{"formula": "β-Si3N4(0001) surface with 6.0 NH2 and 6.0 NH groups per nm²", "case": "etch step ClF3(g) → ClF2 (near the surface, with no covalent bond to it) + F (on its neighbour N), with none of the surface's bonds parted, where the ClF2 is held as an anion (the first reaction of ClF3 near the Si-N back bond of (*N)SiF3; once the site has reacted with 2 HF; the site also has a dative bond to *NH2), 1.50 nm² cell", "xc": "r²SCAN+rVV10", "Bader charge of the reacting N atom at the transition state [e]": -1.97, "Bader charge of the reacting Cl atom at the transition state [e]": 0.85, "Bader charge of the reacting F atom at the transition state [e]": -0.38}
{"formula": "clean Ru(0001)", "case": "reaction SiMe3(NHSiMe3) → hmds* + H* (by N-H scission; SiMe3(NHSiMe3) = hexamethyldisilazane), 1.01 nm² cell", "xc": "r²SCAN+rVV10", "Bader charge of the reacting N atom at the transition state [e]": -2.01, "Bader charge of the reacting H atom at the transition state [e]": 0.07}
{"formula": "clean Mo(110)", "case": "reaction Mo(NtBu)2(NMe2)2 → Mo(NtBu)(NMe2)2* + NtBu* (Mo(NtBu)2(NMe2)2 = bis(tert-butylimido)bis(dimethylamido)molybdenum) at a full inhibitor layer of (dimethylamino)trimethylsilane (bound by SiMe3(NMe2) → SiC5H14N* + ½ H2; 2.0 per nm²), less one molecule per cell,, 1.54 nm² cell", "xc": "r²SCAN+rVV10", "remark": "the inhibitors move aside, over an unknown barrier", "Bader charge of the reacting N atom at the transition state [e]": -1.32}
{"formula": "H-covered AlN(0001) surface with (2×2) periodicity and N adatoms", "case": "reaction Ga(CH3)3(g) + H* → Ga(CH3)2* + CH4(g) (exchange with a surface group; the molecule's C atom bonds to the surface group's H atom, and the rest of the molecule stays on the surface) at a surface N adatom, 1.00 nm² cell", "xc": "r²SCAN+rVV10", "Bader charge of the reacting N atom at the transition state [e]": -2.12, "Bader charge of the reacting H atom at the transition state [e]": 0.35, "Bader charge of the reacting Ga atom at the transition state [e]": 1.41, "Bader charge of the reacting C atom at the transition state [e]": -0.43}
{"formula": "H-covered GaN(0001) surface with (2×2) periodicity and N adatoms", "case": "reaction CH3(g) + H* → CH4(g) (abstraction by a radical) at a surface N adatom, 1.05 nm² cell", "xc": "r²SCAN+rVV10", "Bader charge of the reacting N atom at the transition state [e]": -1.25, "Bader charge of the reacting H atom at the transition state [e]": 0.27, "Bader charge of the reacting C atom at the transition state [e]": -0.12}